With r2SCAN, we obtain for tetragonal CeAg2Ge2 in I4/mmm, tetragonal an ε″ (interband, 3 eV) of 13 and an ε″ (interband, 5 eV) of 8.7.